Calculations on GaPdTiLi (F-43m, No. 216) with PET-OMAD-S+D3(BJ) (machine-learned potential) yield a formation enthalpy of -0.62 eV atom⁻¹.
Calculations on Cu2Ga2STe3 (C2) with HSE06 hybrid DFT yield a theoretical Eg (direct) of 1.451 eV.
Calculations on ordered Hg0.5Zn0.5PbTe2 (C2/m, No. 12) (in the unit cell of HgSn2ZnTe4) with HSE06 hybrid DFT yield a N(E) within ~0.2 eV of EF of 0.166 states/eV per atom.
Calculations on YLaCd (Cmcm, No. 63) with r2SCAN meta-GGA yield a ρ_calc of 6.230 g/cc, a mean NN distance of 3.248 angstrom, an a-axis length of 5.326 angstrom, a b of 12.72 angstrom, a c lattice constant of 5.353 angstrom and a mean distance between the cadmium site and the 12 closest atoms of 3.464 angstrom.
With SevenNet-0 (machine-learned potential), we obtain for Sn3FeCo2 (Cmmm, No. 65) (remark: not the ground state) a formation enthalpy of -0.10 eV atom⁻¹.
Calculations on NiZrHfS4 (Cm, No. 8) with r2SCAN meta-GGA yield a formation enthalpy of -1.57 eV atom⁻¹.
With SevenNet-0 (machine-learned potential), we obtain for InLuCsF7 (Amm2, No. 38) (remark: without LO-TO splitting) a highest Γ-point phonon frequency of 480 cm^-1.
With DFT (PBEsol), we obtain for ordered Hf0.25Zr0.75GaSb (I4mm, No. 107) a N(E) within ~0.4 eV of EF of 0.645 states/eV per atom and a maximum zone-centre vibrational frequency of the computational cell of 223.3 cm^-1.
Calculations on Al3As2P (P3m1, No. 156) with r2SCAN meta-GGA yield an atomic volume of 22.0 A^3/atom.
Calculations on ScBa2O4 (I4/mmm, No. 139) with DFT-LDA yield an atomic volume of 15.6 A^3/atom.
Calculations on Al7Cu (P4/mmm, No. 123) with DFT-LDA yield an atomic volume of 15.0 A^3/atom.
With DFT (PBEsol), we obtain for K3FrBr4 (Cmmm, No. 65) (remark: without LO-TO splitting) a highest Γ-point phonon frequency of 129 cm^-1.
Calculations on aluminium monoselenide (C2/m, No. 12) with HSE06+D3(BJ) yield a theoretical energy gap of 1.99 eV.
Calculations on MoZrN (P4/nmm, No. 129) (4 GPa) with HSE06 hybrid DFT (remark: without LO-TO splitting) yield a highest Γ-point phonon frequency of 586 cm^-1.
Calculations on NbV2C (Cmcm) with mBEEF (remark: doubtful: it includes the strain energy of another functional's geometry) yield a formation enthalpy of -0.39 eV atom⁻¹.
Calculations on ScInO2 (R-3m, No. 166) with HSE06 hybrid DFT (remark: without LO-TO splitting) yield a highest Γ-point phonon frequency of 608 cm^-1.